Relaxed structures from a DFT study of these cases:
- an N vacancy with added H near the interface of Al2SiO5 on GaN(0001)
- an N vacancy near the interface of Al2SiO5 on GaN(0001)

They can include metastable forms and reference structures, such as a clean host or a free molecule. Learned potentials proposed many of the starting structures, and made any amorphous part.

A periodic cell (Al30Ga75H5N74O76Si15, charge -4), relaxed in r2SCAN:
275
Lattice="11.4785 0 0 -0.4415 11.47 0 0.5053 -0.5656 23.5528" pbc="T T T"
N 3.579 0.936 0.004
N 0.456 1.673 0.039
N 10.271 7.859 0.045
N 7.226 8.619 0.029
N 0.991 10.149 0.017
N 2.687 3.979 0.067
N 8.065 5.565 0.059
N 9.371 10.882 0.057
Ga 8.441 0.736 0.504
Ga 5.379 1.507 0.487
Ga 10.675 3.015 0.643
Ga 7.562 3.743 0.551
Ga 4.5 4.534 0.576
Ga 1.41 5.314 0.627
Ga 9.864 6.018 0.614
Ga 6.688 6.841 0.626
Ga 3.628 7.546 0.551
Ga 5.84 9.858 0.573
Ga 2.813 10.571 0.595
Ga 2.235 2.203 0.678
Ga 0.576 8.346 0.65
Ga 8.923 9.098 0.724
Ga -0.344 11.388 0.71
N 8.457 0.703 2.481
N 5.382 1.466 2.461
N 7.583 3.76 2.51
N 4.502 4.521 2.534
N 3.603 7.579 2.528
N 5.831 9.898 2.53
N 2.742 10.632 2.544
N 2.275 2.21 2.595
N 10.671 2.999 2.577
N 1.41 5.317 2.566
N 9.812 6.057 2.562
N 6.71 6.831 2.574
N 0.548 8.35 2.577
N 8.932 9.115 2.636
N -0.363 11.387 2.619
Ga 6.697 0.209 3.181
Ga 3.633 0.942 3.193
Ga 0.506 1.713 3.238
Ga 8.893 2.481 3.183
Ga 5.818 3.241 3.17
Ga 2.74 4.019 3.181
Ga 11.128 4.781 3.216
Ga 8.031 5.543 3.189
Ga 4.936 6.308 3.183
Ga 1.87 7.082 3.235
Ga 10.261 7.833 3.24
Ga 7.139 8.615 3.223
Ga 4.067 9.361 3.195
Ga 0.99 10.133 3.244
Ga 9.334 10.916 3.241
N 6.691 0.207 5.144
N 3.608 0.949 5.136
N 8.907 2.478 5.136
N 5.817 3.244 5.123
N 2.734 4.025 5.121
N 8.034 5.546 5.142
N 4.937 6.315 5.135
N 0.506 1.703 5.167
N 11.13 4.772 5.155
N 1.856 7.087 5.174
N 10.256 7.847 5.184
N 7.14 8.618 5.173
N 4.056 9.374 5.152
N 0.971 10.14 5.184
N 9.346 10.908 5.186
Ga 8.453 0.707 5.817
Ga 5.349 1.475 5.817
Ga 2.281 2.239 5.767
Ga 10.674 2.986 5.798
Ga 7.581 3.752 5.774
Ga 4.499 4.528 5.772
Ga 1.42 5.292 5.79
Ga 9.807 6.051 5.784
Ga 6.698 6.823 5.785
Ga 3.629 7.593 5.81
Ga 0.546 8.365 5.844
Ga 8.91 9.119 5.817
Ga 5.808 9.895 5.819
Ga 2.737 10.65 5.845
Ga 11.559 -0.072 5.853
N 2.231 2.279 7.667
N 10.676 2.987 7.743
N 7.592 3.756 7.718
N 4.495 4.536 7.712
N 1.415 5.307 7.729
N 9.822 6.054 7.723
N 6.697 6.828 7.734
N 11.552 -0.085 7.816
N 8.451 0.703 7.771
N 5.303 1.492 7.755
N 3.629 7.588 7.753
N 0.554 8.373 7.795
N 8.912 9.114 7.771
N 5.799 9.903 7.777
N 2.723 10.638 7.79
Ga 8.042 5.553 8.315
Ga 6.641 0.253 8.398
Ga 0.535 1.719 8.422
Ga 8.921 2.49 8.384
Ga 5.809 3.263 8.381
Ga 2.733 4.016 8.364
Ga 11.145 4.766 8.356
Ga 4.931 6.297 8.398
Ga 1.877 7.07 8.403
Ga 10.26 7.841 8.37
Ga 7.13 8.618 8.389
Ga 9.327 10.896 8.448
Ga 4.032 9.364 8.456
Ga 0.992 10.153 8.517
Ga 3.487 0.996 8.553
N 8.1 5.593 10.243
N 6.613 0.311 10.326
N 8.97 2.5 10.343
N 5.912 3.368 10.303
N 2.768 4.011 10.306
N 11.174 4.747 10.313
N 4.956 6.266 10.346
N 1.891 7.027 10.343
N 10.283 7.809 10.307
N 7.123 8.612 10.336
N 0.565 1.677 10.367
N 4.066 9.251 10.407
N 9.286 10.876 10.433
N 0.948 10.09 10.534
Ga 2.721 2.015 10.737
Ga 7.653 3.831 10.853
Ga 1.466 5.235 10.943
Ga 9.853 6.037 10.853
Ga 6.716 6.8 10.879
Ga 5.802 9.946 10.918
Ga 11.514 -0.054 11.027
Ga 8.395 0.742 10.972
Ga 10.761 2.966 10.953
Ga 4.507 4.496 10.999
Ga 0.553 8.268 10.952
Ga 8.902 9.036 11.014
Ga 5.278 1.642 11.085
Ga 3.653 7.475 11.117
Ga 2.778 10.362 11.351
H 3.74 0.34 11.595
H 9.033 8.643 12.495
O 2.263 2.099 12.647
O 5.99 10.399 12.641
O 7.715 3.879 12.711
O 9.843 5.734 12.725
O 6.847 6.412 12.672
O 0.931 8.115 12.788
O 11.155 0.34 12.915
O 8.465 1.108 12.861
O 11.093 3.145 12.892
O 4.181 4.149 12.869
O 1.207 5.418 12.861
O 3.603 6.939 12.881
O 5.691 1.917 12.982
O 3.302 9.723 13.096
Al 0.699 1.784 13.417
Al 3.941 2.149 13.436
Al 7.303 2.331 13.472
Al 11.162 4.815 13.47
Al 8.233 5.482 13.492
Al 2.154 6.643 13.763
Al 9.594 0.169 13.88
O 8.16 10.103 14.012
Si 6.466 10.086 14.104
Si 0.55 8.793 14.205
O 3.601 0.677 14.346
Al 6.316 7.012 14.265
Si 4.253 4.708 14.396
Si 2.908 10.585 14.37
O 10.496 8.807 14.542
O 1.283 10.206 14.495
O 8.103 7.031 14.628
O 5.971 8.64 14.615
O 5.53 5.557 14.839
Al 8.813 8.624 14.837
O 8.749 4.529 14.889
O 0.879 1.755 15.109
O 4.039 3.169 15.056
O 2.942 5.47 15.092
O 1.196 7.532 15.107
O 6.522 -0.311 15.215
O 7.393 2.339 15.165
O 11.212 5.241 15.266
O 9.874 0.655 15.501
O 3.554 10.234 15.904
Si 9.781 4.756 16.021
Al 0.108 6.756 16.425
O 8.594 9.212 16.417
Al 1.034 0.799 16.47
Si 6.723 2.414 16.571
Al 5.594 -0.369 16.651
Al 3.624 2.434 16.69
O 5.32 1.535 16.774
O 10.111 3.343 16.813
Al 2.783 5.061 16.928
O 0.756 10.584 16.918
Al 9.487 1.353 16.987
O 1.783 3.523 16.972
O 9.718 6.106 16.963
O 2.695 0.985 17.168
O 6.637 3.876 17.196
O 1.469 6.186 17.417
O 11.168 8.142 17.418
Al 2.644 10.658 17.401
O 7.776 1.562 17.555
Al 0.241 3.223 17.673
O 4.035 3.907 17.685
O 3.891 6.622 17.658
O 6.716 6.78 17.702
Si 8.134 9.693 17.83
O 6.522 10.125 17.772
O 11.325 1.381 17.851
Si 0.39 9.417 17.997
O 9.371 -0.3 18.225
Al 8.435 6.732 18.211
O 2.028 9.065 18.213
O 4.197 10.862 18.238
Al 2.421 7.329 18.438
Si 5.322 6.907 18.489
Al 5.576 4.09 18.558
O 8.443 8.433 18.816
O 11.304 4.116 19.102
Al 10.753 0.154 19.235
O 4.957 8.316 19.218
Al 5.427 10.075 19.215
O 11.223 10.18 19.227
O 8.815 5.307 19.257
Al 7.542 1.736 19.393
O 9.171 2.547 19.395
O 5.378 5.592 19.511
O 6.192 2.822 19.603
Si 9.761 4.085 19.632
O 7.071 0.094 19.957
O 2.054 6.958 20.035
O 10.682 0.911 20.877
O 5.341 10.017 21.06
O 1.738 -0.367 21.27
O 7.675 2.017 21.308
O 1.411 2.575 21.28
O 10.126 3.808 21.256
O 2.315 4.737 21.29
O 9.377 7.321 21.276
O 6.347 7.505 21.315
O 2.921 9.051 21.33
O 8.022 9.854 21.304
O 4.6 2.643 21.375
O 0.239 6.02 21.434
O 0.235 8.643 21.43
Al 9.441 2.142 21.546
Si 6.234 2.952 21.508
O 6.694 4.495 21.461
Al 5.665 5.886 21.505
Si 2.423 6.365 21.483
O 4.051 6.69 21.462
Al 4.598 8.448 21.549
Si 6.744 10.811 21.466
Al 0.452 4.243 21.579
Al 0.828 0.998 21.746
Al 7.918 8.146 21.693
Al 3.041 3.215 21.782
Si 10.859 7.321 21.847
Si 1.515 9.598 21.803
H 4.037 0.369 22.535
H 8.532 5.014 22.591
H 9.877 10.243 22.59
N 7.166 -0.324 23.221
N 2.304 6.541 23.336
N 9.461 1.944 23.419
N 6.303 2.709 23.385
N 11.686 4.182 23.498
N 5.466 5.734 23.504
N 4.622 8.744 23.482

A periodic cell (Al30Ga75H5N74O76Si15, charge -3, net moment 1 μB), relaxed in r2SCAN:
275
Lattice="11.4785 0 0 -0.4415 11.47 0 0.5053 -0.5656 23.5528" pbc="T T T"
N 3.585 0.938 0.007
N 0.462 1.676 0.039
N 7.236 8.621 0.028
N 0.995 10.15 0.02
N 2.691 3.981 0.069
N 8.073 5.569 0.062
N 10.279 7.86 0.05
N 9.378 10.884 0.059
Ga 8.456 0.739 0.503
Ga 5.382 1.511 0.49
Ga 7.569 3.749 0.547
Ga 3.637 7.548 0.547
Ga 10.681 3.017 0.646
Ga 4.504 4.536 0.576
Ga 1.412 5.311 0.63
Ga 9.872 6.019 0.616
Ga 6.695 6.843 0.627
Ga 5.846 9.848 0.565
Ga 2.819 10.569 0.588
Ga 2.24 2.206 0.678
Ga 0.582 8.346 0.652
Ga 8.932 9.097 0.723
Ga -0.336 11.391 0.708
N 8.471 0.704 2.472
N 5.395 1.464 2.457
N 7.597 3.76 2.502
N 4.508 4.522 2.531
N 3.612 7.577 2.525
N 5.844 9.893 2.518
N 2.753 10.63 2.536
N 2.284 2.211 2.592
N 10.682 2.999 2.58
N 1.42 5.317 2.569
N 9.822 6.056 2.563
N 6.72 6.827 2.575
N 0.558 8.347 2.576
N 8.944 9.114 2.633
N -0.352 11.391 2.615
Ga 6.713 0.202 3.168
Ga 3.64 0.941 3.185
Ga 0.519 1.714 3.243
Ga 8.904 2.483 3.184
Ga 5.83 3.249 3.157
Ga 2.748 4.019 3.188
Ga 11.138 4.783 3.223
Ga 8.042 5.541 3.193
Ga 4.942 6.306 3.186
Ga 1.881 7.081 3.243
Ga 10.273 7.832 3.243
Ga 7.152 8.611 3.221
Ga 4.077 9.357 3.187
Ga 0.998 10.131 3.236
Ga 9.348 10.914 3.236
N 6.72 0.193 5.114
N 3.625 0.95 5.119
N 8.916 2.479 5.132
N 5.832 3.258 5.096
N 2.743 4.021 5.125
N 8.047 5.54 5.143
N 4.944 6.312 5.134
N 4.071 9.37 5.135
N 0.522 1.707 5.169
N 11.14 4.776 5.159
N 1.869 7.087 5.179
N 10.27 7.844 5.182
N 7.155 8.611 5.164
N 0.978 10.137 5.166
N 9.363 10.906 5.173
Ga 11.575 -0.074 5.848
Ga 8.473 0.702 5.812
Ga 5.387 1.476 5.761
Ga 2.303 2.233 5.782
Ga 10.684 2.989 5.8
Ga 7.586 3.749 5.785
Ga 4.508 4.523 5.781
Ga 1.433 5.292 5.805
Ga 9.816 6.053 5.797
Ga 6.706 6.816 5.785
Ga 3.643 7.596 5.823
Ga 8.926 9.117 5.815
Ga 5.821 9.888 5.813
Ga 2.747 10.643 5.824
Ga 0.559 8.368 5.853
N 5.393 1.496 7.658
N 2.272 2.255 7.695
N 10.687 2.994 7.741
N 7.589 3.744 7.731
N 4.501 4.522 7.72
N 1.428 5.307 7.74
N 9.825 6.058 7.735
N 6.705 6.81 7.727
N 2.722 10.63 7.742
N 11.57 -0.08 7.803
N 8.487 0.696 7.752
N 3.649 7.594 7.761
N 0.57 8.382 7.799
N 8.935 9.11 7.761
N 5.822 9.884 7.757
Ga 8.045 5.536 8.327
Ga 6.674 0.231 8.382
Ga 0.543 1.718 8.406
Ga 8.929 2.481 8.386
Ga 5.797 3.225 8.391
Ga 2.74 4.012 8.396
Ga 11.153 4.773 8.368
Ga 4.937 6.287 8.41
Ga 1.896 7.081 8.413
Ga 10.284 7.845 8.391
Ga 7.154 8.597 8.373
Ga 9.355 10.89 8.446
Ga 3.633 0.98 8.498
Ga 4.048 9.391 8.486
Ga 1.024 10.175 8.519
H 4.471 0.097 9.619
N 6.762 0.21 10.296
N 8.954 2.496 10.344
N 5.761 3.132 10.333
N 2.713 4.051 10.344
N 11.161 4.769 10.318
N 8.068 5.513 10.252
N 1.908 7.069 10.348
N 10.344 7.821 10.33
N 7.199 8.539 10.311
N 0.52 1.712 10.362
N 4.962 6.201 10.358
N 4.14 9.204 10.433
N 9.354 10.863 10.425
N 1.089 10.219 10.538
Ga 2.476 2.088 10.748
Ga 7.538 3.736 10.846
Ga 9.827 6.043 10.857
Ga 6.72 6.756 10.88
Ga 5.904 9.865 10.883
Ga 11.557 -0.047 11.044
Ga 8.459 0.72 10.97
Ga 5.148 1.18 11.039
Ga 10.72 3.005 10.968
Ga 4.484 4.429 11.011
Ga 1.435 5.304 10.96
Ga 0.644 8.379 10.96
Ga 8.952 9.027 11.016
Ga 3.676 7.466 11.13
Ga 3.128 10.629 11.401
H 9.039 8.691 12.511
O 6.041 10.319 12.617
O 2.216 2.147 12.711
O 7.578 3.832 12.706
O 9.782 5.698 12.719
O 6.826 6.408 12.681
O 0.952 8.158 12.8
O 11.11 0.372 12.926
O 8.376 1.09 12.857
O 5.491 1.827 12.88
O 11.064 3.164 12.903
O 4.153 4.133 12.901
O 1.168 5.459 12.876
O 3.596 6.961 12.904
O 3.368 9.888 13.147
Al 7.122 2.261 13.41
Al 0.642 1.804 13.473
Al 3.846 2.18 13.546
Al 11.127 4.836 13.479
Al 8.174 5.425 13.489
Al 2.14 6.666 13.775
Al 9.531 0.187 13.885
Si 6.442 10.068 14.114
O 8.138 10.102 14.062
Si 0.537 8.804 14.22
Al 6.312 7.017 14.277
Si 4.241 4.731 14.416
Si 2.875 10.645 14.445
O 3.478 0.754 14.507
O 1.269 10.211 14.524
O 8.092 7.016 14.636
O 10.482 8.796 14.555
O 5.954 8.633 14.66
O 8.724 4.49 14.887
O 5.524 5.565 14.852
Al 8.799 8.612 14.858
O 7.189 2.365 15.1
O 4.028 3.204 15.114
O 2.928 5.492 15.108
O 1.179 7.54 15.121
O 6.442 -0.305 15.187
O 0.804 1.766 15.167
O 11.177 5.256 15.274
O 9.78 0.706 15.494
Si 9.744 4.767 16.022
O 3.523 10.254 15.961
Al 0.088 6.766 16.431
Al 1.031 0.808 16.518
O 8.599 9.187 16.451
Si 6.666 2.432 16.562
Al 5.569 -0.364 16.667
Al 3.592 2.442 16.742
O 5.282 1.538 16.826
O 10.088 3.364 16.835
Al 2.771 5.072 16.943
O 0.736 10.59 16.946
Al 9.474 1.391 16.994
O 1.775 3.529 16.98
O 9.679 6.117 16.965
O 6.608 3.89 17.204
O 2.663 1.001 17.261
O 1.45 6.19 17.43
O 11.155 8.138 17.448
O 7.755 1.597 17.529
Al 2.627 10.673 17.466
Al 11.705 3.239 17.673
O 4.009 3.921 17.733
O 3.876 6.644 17.69
O 6.695 6.794 17.726
Si 8.118 9.701 17.845
O 6.504 10.137 17.773
O 11.296 1.394 17.869
Si 0.366 9.423 18.021
O 9.341 -0.284 18.238
Al 8.417 6.749 18.221
O 2.003 9.076 18.257
O 4.188 10.871 18.281
Si 5.306 6.921 18.517
Al 2.391 7.336 18.454
Al 5.563 4.101 18.575
O 8.408 8.449 18.852
O 11.299 4.117 19.119
Al 10.726 0.165 19.241
Al 5.429 10.089 19.233
O 11.19 10.188 19.248
O 8.807 5.317 19.269
O 4.956 8.326 19.273
Al 7.532 1.74 19.378
O 9.158 2.552 19.407
O 5.373 5.6 19.537
O 6.193 2.833 19.621
Si 9.752 4.094 19.638
O 7.079 0.098 19.966
O 2.055 6.965 20.058
O 10.674 0.917 20.89
O 5.351 10.034 21.086
O 1.738 -0.364 21.276
O 7.669 2.004 21.321
O 1.412 2.576 21.284
O 10.119 3.812 21.264
O 2.32 4.737 21.297
O 9.384 7.323 21.283
O 6.355 7.508 21.327
O 2.931 9.062 21.339
O 8.038 9.871 21.326
O 4.604 2.634 21.391
O 0.242 6.018 21.446
O 0.241 8.644 21.437
Al 9.434 2.149 21.542
Si 6.237 2.952 21.507
O 6.7 4.494 21.477
Al 5.672 5.888 21.506
Si 2.431 6.362 21.496
O 4.057 6.691 21.482
Al 4.607 8.449 21.529
Si 6.754 10.82 21.479
Al 0.451 4.242 21.573
Al 0.825 0.999 21.744
Al 7.928 8.155 21.685
Al 3.043 3.216 21.784
Si 1.52 9.601 21.804
Si 10.866 7.321 21.851
H 4.043 0.371 22.539
H 8.541 5.02 22.595
H 9.881 10.241 22.593
N 7.177 -0.321 23.239
N 2.31 6.538 23.349
N 9.464 1.947 23.422
N 6.309 2.71 23.394
N 11.689 4.181 23.5
N 5.474 5.734 23.51
N 4.628 8.746 23.48

A periodic cell (Al30Ga75H5N74O76Si15, charge -2), relaxed in r2SCAN:
275
Lattice="11.4785 0 0 -0.4415 11.47 0 0.5053 -0.5656 23.5528" pbc="T T T"
N 3.579 0.936 0.012
N 0.457 1.675 0.042
N 7.228 8.619 0.029
N 0.988 10.149 0.024
N 2.688 3.979 0.071
N 8.066 5.567 0.064
N 10.274 7.861 0.055
N 9.369 10.884 0.062
Ga 8.449 0.74 0.5
Ga 5.374 1.51 0.492
Ga 7.562 3.746 0.543
Ga 3.631 7.548 0.538
Ga 10.674 3.017 0.637
Ga 4.501 4.533 0.576
Ga 1.408 5.312 0.622
Ga 9.866 6.018 0.609
Ga 6.686 6.841 0.621
Ga 5.839 9.844 0.564
Ga 2.811 10.567 0.586
Ga 2.234 2.205 0.677
Ga 0.577 8.346 0.652
Ga 8.924 9.095 0.72
Ga -0.343 11.39 0.706
N 8.455 0.704 2.473
N 5.384 1.462 2.461
N 7.585 3.757 2.502
N 4.504 4.518 2.533
N 3.605 7.579 2.521
N 5.835 9.899 2.52
N 2.745 10.631 2.537
N 2.277 2.209 2.592
N 10.672 2.998 2.571
N 1.412 5.317 2.561
N 9.813 6.057 2.558
N 6.711 6.83 2.57
N 0.55 8.35 2.576
N 8.933 9.117 2.631
N -0.362 11.388 2.614
Ga 6.697 0.206 3.18
Ga 3.632 0.939 3.189
Ga 0.507 1.713 3.233
Ga 8.896 2.483 3.177
Ga 5.819 3.242 3.164
Ga 2.74 4.02 3.176
Ga 11.13 4.782 3.21
Ga 8.032 5.543 3.181
Ga 4.935 6.308 3.175
Ga 1.873 7.082 3.232
Ga 10.263 7.834 3.235
Ga 7.142 8.613 3.214
Ga 4.068 9.359 3.184
Ga 0.991 10.133 3.238
Ga 9.336 10.915 3.233
N 6.692 0.207 5.132
N 3.609 0.95 5.125
N 8.906 2.478 5.121
N 5.817 3.244 5.109
N 2.733 4.027 5.109
N 11.129 4.774 5.143
N 8.033 5.545 5.128
N 4.936 6.317 5.122
N 4.059 9.374 5.134
N 0.505 1.706 5.156
N 1.856 7.088 5.165
N 10.255 7.849 5.173
N 7.14 8.62 5.157
N 0.971 10.142 5.172
N 9.343 10.912 5.17
Ga 11.56 -0.07 5.844
Ga 8.453 0.709 5.812
Ga 5.349 1.476 5.812
Ga 2.282 2.241 5.764
Ga 10.674 2.989 5.792
Ga 7.581 3.753 5.769
Ga 4.498 4.529 5.766
Ga 1.42 5.293 5.787
Ga 9.807 6.052 5.778
Ga 6.697 6.824 5.777
Ga 3.629 7.594 5.806
Ga 0.547 8.367 5.84
Ga 8.91 9.121 5.808
Ga 5.809 9.894 5.813
Ga 2.739 10.648 5.838
N 5.308 1.491 7.742
N 2.235 2.281 7.66
N 10.675 2.99 7.728
N 7.591 3.754 7.705
N 4.497 4.536 7.698
N 1.415 5.31 7.717
N 9.821 6.054 7.708
N 6.699 6.827 7.717
N 3.631 7.587 7.741
N 11.554 -0.083 7.796
N 8.453 0.705 7.754
N 0.555 8.376 7.782
N 8.914 9.115 7.752
N 5.803 9.9 7.76
N 2.729 10.638 7.778
Ga 8.042 5.551 8.311
Ga 6.645 0.249 8.39
Ga 0.535 1.72 8.41
Ga 8.921 2.49 8.382
Ga 5.807 3.263 8.378
Ga 2.733 4.023 8.361
Ga 11.145 4.769 8.353
Ga 4.933 6.296 8.394
Ga 1.876 7.073 8.4
Ga 10.261 7.841 8.365
Ga 7.134 8.615 8.382
Ga 9.33 10.897 8.438
Ga 3.49 0.995 8.55
Ga 4.037 9.363 8.454
Ga 0.996 10.158 8.515
N 8.097 5.587 10.231
N 6.62 0.303 10.311
N 8.97 2.5 10.333
N 5.902 3.361 10.295
N 2.764 4.021 10.3
N 11.172 4.751 10.301
N 4.957 6.264 10.336
N 1.888 7.034 10.333
N 10.281 7.809 10.295
N 7.13 8.609 10.322
N 0.572 1.683 10.351
N 4.073 9.249 10.399
N 9.29 10.882 10.411
N 0.953 10.1 10.521
Ga 2.678 2.037 10.725
Ga 7.646 3.827 10.853
Ga 1.459 5.247 10.945
Ga 9.848 6.038 10.851
Ga 6.718 6.798 10.875
Ga 5.809 9.94 10.917
Ga 11.516 -0.053 11.021
Ga 8.398 0.741 10.968
Ga 10.762 2.972 10.951
Ga 4.505 4.497 11.004
Ga 0.552 8.277 10.951
Ga 8.907 9.042 11.005
Ga 5.275 1.622 11.06
Ga 3.652 7.474 11.111
Ga 2.794 10.371 11.354
H 3.806 0.349 11.574
H 9.055 8.683 12.488
O 2.273 2.078 12.635
O 6.011 10.395 12.635
O 7.699 3.868 12.708
O 9.835 5.721 12.715
O 6.849 6.409 12.664
O 0.92 8.122 12.781
O 11.153 0.34 12.902
O 8.456 1.099 12.853
O 11.104 3.144 12.879
O 4.174 4.137 12.868
O 1.198 5.421 12.858
O 3.597 6.931 12.869
O 5.668 1.902 12.952
O 3.304 9.732 13.093
Al 0.701 1.778 13.415
Al 3.935 2.143 13.459
Al 7.283 2.316 13.464
Al 11.155 4.813 13.475
Al 8.228 5.47 13.494
Al 2.156 6.636 13.766
Al 9.59 0.161 13.875
O 8.163 10.094 14.03
Si 6.467 10.08 14.106
Si 0.545 8.789 14.205
Al 6.314 7.008 14.259
O 3.595 0.674 14.361
Si 4.256 4.702 14.397
Si 2.904 10.58 14.376
O 1.28 10.2 14.498
O 8.099 7.019 14.627
O 5.965 8.634 14.609
O 10.494 8.788 14.56
O 5.535 5.548 14.83
O 8.766 4.509 14.88
Al 8.81 8.611 14.857
O 0.883 1.759 15.106
O 4.043 3.164 15.063
O 2.945 5.466 15.093
O 1.2 7.529 15.102
O 6.516 -0.317 15.216
O 7.367 2.336 15.158
O 11.21 5.244 15.271
O 9.875 0.659 15.493
O 3.55 10.23 15.911
Si 9.779 4.759 16.026
Al 0.107 6.764 16.421
O 8.585 9.18 16.444
Al 1.039 0.807 16.473
Si 6.724 2.417 16.575
Al 5.587 -0.375 16.651
Al 3.631 2.432 16.702
O 5.326 1.533 16.794
O 10.108 3.356 16.843
Al 2.777 5.058 16.93
O 0.749 10.591 16.924
Al 9.494 1.353 16.978
O 1.779 3.522 16.988
O 9.705 6.111 16.965
O 2.696 0.987 17.179
O 6.644 3.877 17.208
O 1.466 6.185 17.419
O 11.169 8.141 17.431
Al 2.64 10.659 17.406
O 7.791 1.578 17.564
Al 0.239 3.231 17.695
O 4.036 3.912 17.691
O 3.89 6.637 17.682
O 6.705 6.788 17.734
Si 8.129 9.688 17.85
O 6.518 10.124 17.791
O 11.317 1.386 17.861
Si 0.386 9.423 18.002
O 9.368 -0.302 18.234
Al 8.433 6.742 18.215
O 2.024 9.07 18.223
O 4.193 10.86 18.247
Al 2.406 7.333 18.439
Si 5.312 6.914 18.518
Al 5.577 4.095 18.561
O 8.433 8.437 18.853
O 11.31 4.105 19.147
Al 10.752 0.154 19.233
Al 5.422 10.082 19.227
O 11.228 10.186 19.241
O 8.817 5.316 19.271
O 4.953 8.317 19.282
Al 7.537 1.734 19.394
O 9.161 2.553 19.46
O 5.372 5.589 19.536
O 6.195 2.83 19.624
Si 9.758 4.098 19.654
O 7.082 0.094 19.978
O 2.058 6.967 20.044
O 10.68 0.91 20.888
O 5.341 10.032 21.086
O 1.747 -0.36 21.287
O 7.657 1.993 21.338
O 1.413 2.574 21.291
O 10.12 3.828 21.285
O 2.319 4.735 21.297
O 9.383 7.307 21.293
O 6.35 7.5 21.331
O 2.922 9.051 21.347
O 8.033 9.863 21.337
O 4.601 2.623 21.397
O 0.229 8.654 21.444
Al 9.431 2.154 21.524
Si 6.232 2.946 21.506
O 6.693 4.488 21.486
Al 5.662 5.881 21.497
O 0.27 6.032 21.458
Si 2.415 6.364 21.487
O 4.047 6.686 21.486
Al 4.601 8.442 21.519
Si 6.748 10.809 21.482
Al 0.455 4.243 21.565
Al 0.824 0.998 21.744
Al 7.924 8.145 21.682
Al 3.043 3.215 21.783
Si 1.515 9.601 21.806
Si 10.867 7.324 21.854
H 4.036 0.368 22.544
H 8.534 5.016 22.597
H 9.87 10.242 22.596
N 7.17 -0.328 23.247
N 9.457 1.945 23.416
N 6.303 2.706 23.403
N 2.306 6.538 23.354
N 11.685 4.182 23.499
N 5.467 5.731 23.513
N 4.622 8.748 23.48
